DFT results

Compound	Symmetry	System	Method	Result
strontium zinc tungstate (Sr2ZnWO6)	P21/c	-0.75% (001) biaxial strain	DFT (PBE)	largest W–ligand distance in the first coordination shell 1.938 Å; strain along the (001) plane normal 0.895 %
W2Nb3	Fmmm	+2% (001) biaxial strain	DFT (PBEsol)	largest W–ligand distance in the first coordination shell 3.268 Å; strain along the (001) plane normal -2.192 %
ordered W0.5Mo0.5Si2	P2	+1.5% (100) biaxial strain	DFT (PBEsol)	largest W–ligand distance in the first coordination shell 2.681 Å; strain along the (100) plane normal -0.719 %
WMo2Si6	C222	-1.5% (010) biaxial strain	DFT (PBEsol)	largest W–ligand distance in the first coordination shell 2.683 Å; strain along the (010) plane normal 0.803 %
W3MoGeSi7	Pmm2	-	DFT (r2SCAN)	largest W–ligand distance in the first coordination shell 2.680 Å
TaWMoP3	Amm2	-	DFT (PBEsol)	largest W–ligand distance in the first coordination shell 2.464 Å
W2Mo	Fmmm	-	DFT (PBE)	largest W–ligand distance in the first coordination shell 2.757 Å
SnWO5	Pmn21	+2.4% strain applied along the [001] axis	DFT (PBE)	largest W–ligand distance in the first coordination shell 2.129 Å; avg. transverse strain ε_T -0.633 %
WAg	Cmmm	-	DFT (PBEsol)	largest W–ligand distance in the first coordination shell 3.269 Å
W3Re	P2/m	+1% biaxial strain in the (001) plane	DFT (PBEsol)	largest W–ligand distance in the first coordination shell 2.747 Å; strain along the (001) plane normal -0.842 %
ordered W0.25Mo0.75Te2	Pm	+2% (001) biaxial strain	PBE+D3(BJ)	largest W–ligand distance in the first coordination shell 2.923 Å; strain along the (001) plane normal -1.845 %